Calculated properties

Crystal & Space group & Functional & Separation of the closest pair of atoms [Å] \\
\hline
TaNbAsP & Pc & r²SCAN & 2.546 \\
GeSiO4 & P2_1 & GGA-PBEsol & 1.630 \\
monoclinic CoGe & - & GGA-PBE & 2.377 \\
scandium sulfide Sc2S3 & C2/m & GGA-PBEsol & 2.538 \\
B3AlP2As2 & Cm & GGA-PBEsol & 1.975 \\
PtNiGe2 & P21/m & GGA-PBEsol & 2.326 \\
Cu-Al compound Cu3Al2 & C2/m & GGA-PBEsol & 2.528 \\
MoGeSi & P2_1/m & GGA-PBE & 2.476 \\